Simulation summary

| Crystal | Symmetry | Case | Theory | Result |
|---|---|---|---|---|
| Pd6GeSi2 | P-6 | +1.5% isotropic strain within the (0001) plane | MACE-MPA-0 (machine-learned potential) | strain energy Es 2.429 meV per atom; average in-plane stress (tensile positive) 1.651 GPa |
| spinel cadmium gallate | - | -1% [110] uniaxial strain | GFN1-xTB (tight binding) | strain energy Es 0.302 meV per atom; longitudinal stress in uniaxial tension (+) or compression (−) -0.814 GPa |
| hexagonal diamond (carbon) | - | -4.5% isotropic strain within the (10-10) plane | PBE | strain energy Es 101.4 meV per atom; average in-plane stress (tensile positive) -68.57 GPa |
| TiNbN2 | P4/mmm | -0.8% uniaxial strain along [001] | MACE-MPA-0 (machine-learned potential) | strain energy Es 1.134 meV per atom; longitudinal stress in uniaxial tension (+) or compression (−) -4.489 GPa |
| InGaPAs | P-4m2 | (001)-plane biaxial strain: +1.5%, cell clamped out of plane | PBEsol | strain energy Es 4.696 meV per atom; average in-plane stress (tensile positive) 2.115 GPa |
| InGaAs2 | P3m1 | +1.5% isotropic strain within the (11-20) plane | r2SCAN | strain energy Es 4.259 meV per atom; average in-plane stress (tensile positive) 1.833 GPa |
| PbSrTi2O6 | P4/mmm | sheared by +3% between the [110] and [001] axes | PBE | strain energy Es 3.414 meV per atom; shear component of the stress tensor 3.020 GPa |
| GaAl2N3 | P3m1 | sheared by +3% between the [11-20] and [1-100] axes | PBEsol | strain energy Es 4.077 meV per atom; shear component of the stress tensor 4.037 GPa |
| Cu2InGaSe4 | I-4 | +4.5% [001] uniaxial strain | PET-OMat-S (machine-learned potential) | strain energy Es 6.216 meV per atom; longitudinal stress in uniaxial tension (+) or compression (−) 1.942 GPa |
| Cd2SSe | R3m | +1% isotropic strain within the (0001) plane | Stillinger-Weber (force field) | strain energy Es 2.023 meV per atom; average in-plane stress (tensile positive) 1.218 GPa |
| Ge2SeTe | Cm | (010)-plane biaxial strain: +2%, cell clamped out of plane | LDA | strain energy Es 6.290 meV per atom; average in-plane stress (tensile positive) 1.992 GPa |
| HgMg3S2Se2 | P3m1 | -3% biaxial strain in the (11-20) plane, other dimensions held | LDA | strain energy Es 17.50 meV per atom; average in-plane stress (tensile positive) -3.954 GPa |
| Al4PAs3 | Pmm2 | +2.25% biaxial strain in the (001) plane | GFN1-xTB (tight binding) | strain energy Es 5.324 meV per atom; average in-plane stress (tensile positive) 1.697 GPa |
| In3GaP4 | Amm2 | sheared by +3.38% between the [100] and [010] axes | PBE | strain energy Es 2.068 meV per atom; shear component of the stress tensor 0.772 GPa |
| Cd5HgS3Te3 | P3m1 | +2% isotropic strain within the (11-20) plane | r2SCAN | strain energy Es 4.495 meV per atom; average in-plane stress (tensile positive) 1.353 GPa |
| VSnO4 | Cmmm | sheared by +1.2% between the [100] and [001] axes | PET-OMat-S (machine-learned potential) | strain energy Es 0.598 meV per atom; shear component of the stress tensor 1.394 GPa |
| Pt2AgZn | Pmmm | +1% isotropic strain within the (100) plane | PET-MAD-S 1.6 (machine-learned potential) | strain energy Es 2.292 meV per atom; average in-plane stress (tensile positive) 2.332 GPa |
| Sn2Si7C | P1 | -2.4% biaxial strain in the (001) plane | GFN1-xTB (tight binding) | strain energy Es 10.57 meV per atom; average in-plane stress (tensile positive) -3.323 GPa |
| KSrCO3F | P-6m2 | +4.5% uniaxial strain along [0001] | r2SCAN | strain energy Es 8.826 meV per atom; longitudinal stress in uniaxial tension (+) or compression (−) 3.640 GPa |
| MgZn3O4 | P3m1 | +1% isotropic strain within the (0001) plane | PBE | strain energy Es 1.639 meV per atom; average in-plane stress (tensile positive) 2.012 GPa |
| La2YAl3O9 | Cmmm | +3.6% isotropic strain within the (001) plane | PBE | strain energy Es 28.63 meV per atom; average in-plane stress (tensile positive) 11.32 GPa |
| zincblende boron phosphide | F-43m | -1.5% [111] uniaxial strain | GFN1-xTB (tight binding) | strain energy Es 3.077 meV per atom; longitudinal stress in uniaxial tension (+) or compression (−) -5.539 GPa |
| AgAl3 | C2/m | (001)-plane biaxial strain: +1.6%, cell clamped out of plane | PBEsol | strain energy Es 4.941 meV per atom; average in-plane stress (tensile positive) 2.981 GPa |
| ZrTiSe4 | - | sheet, -1% biaxial strain in its plane | GFN1-xTB (tight binding) | strain energy Es 1.042 meV per atom; mean normal membrane stress (tension positive) -0.457 N/m |